DFT results

Calculations on PdPt (I41/amd) with r2SCAN meta-GGA yield a V_zz at the Pd nucleus of -0.20 ×10²¹ V/m², a Pd NQCC (absolute value) of 3.16 MHz, a highest zero-field quadrupole resonance frequency of the Pd nuclei of 0.947 MHz, a V_zz at the Pt nucleus of 0.76 ×10²¹ V/m² and an asymmetry parameter of the electric field gradient at Pt of 0.00.
With r2SCAN meta-GGA, we obtain for Mg3IrSn3 (P63/mmc) a V_zz at the Ir nucleus of -5.51 ×10²¹ V/m² and an asymmetry parameter of the electric field gradient at Ir of 0.00.